Simulation summary

Cu4Zn2Si2Te7Se (space group P1) by GGA-PBEsol => E_f -0.16 eV/atom